Calculated properties

Compound, Space group, Case, Functional, Remark, Result
GdRu2Ge2, #139, -0.5% (001) biaxial strain, SevenNet-0 (machine-learned potential), -, "energy relative to the unstrained structure 0.570 meV atom⁻¹; average in-plane normal stress (+ tensile, − compressive) -0.973 GPa"
CrTiCN, R3m, -1% biaxial strain in the (0001) plane, PET-OMat-S (machine-learned potential), not the ground state, "energy relative to the unstrained structure 2.167 meV atom⁻¹; average in-plane normal stress (+ tensile, − compressive) -3.701 GPa"
Pt2Co2GeSi3, Pm, -2.4% biaxial strain in the (001) plane, PBEsol, -, "DOS within ~0.2 eV of EF 0.211 states/eV per atom; average in-plane normal stress (+ tensile, − compressive) -8.837 GPa"
ordered Mg0.25Cd0.25Zn0.5O, #99, -, PBE+D3, -, volume 10.9 A^3/atom
Pb3SeTe2, P-3m1, -, LDA, -, Voigt–Reuss–Hill shear modulus 30.18 GPa; modulus of elasticity (Hill average) 76.03 GPa; c11 91.96 GPa; c12 25.38 GPa; c13 41.61 GPa
Ti3CN2, Immm, -, PBE, -, DOS within ~0.2 eV of EF 0.370 states/eV per atom
Sr2HfTiO6, P4/mmm, at 15 GPa, PBE, -, volume 12.3 A^3/atom
Li2MnCoAs2, P-4m2, "+2.4% biaxial strain in the (001) plane, other dimensions held", PBE, doubtful, magnetic moment 0.26 μB per atom
Mn2ZrSnO6, #146, -, PBE, -, largest local spin magnetic moment μ_spin 4.242 μB
CdMn3Te4, #164, pressurized to 6 GPa, PBE, -, magnetic moment 0.58 μB per atom
Pt2HgSe3, P-3m1, -, optB86b-vdW, -, DOS within ~0.4 eV of EF 0.198 states/eV per atom
MgCoTi2O6, #146, uniaxially strained by +2.4% along [1-100], rigid-ion Morse (force field), -, volume 10.7 A^3/atom
rock salt mercuric sulfide, #225, keeping the CdS lattice, PBEsol, -, DOS within ~0.2 eV of EF 0.419 states/eV per atom; average Fermi velocity 5.970 10⁵ m/s; Voigt–Reuss–Hill shear modulus 25.81 GPa; modulus of elasticity (Hill average) 71.39 GPa; c11 139.5 GPa; c12 82.62 GPa
ordered NiGe0.5Si0.5, #26, -, PBEsol, -, volume 12.5 A^3/atom
Ni3Cu, Cmmm, -, PBEsol, -, magnetic moment 0.39 μB per atom
Sn2GeC2, Imm2, -, PET-OMAD-S (machine-learned potential), without LO-TO splitting, maximum zone-center phonon frequency (no LO-TO splitting) 790 1/cm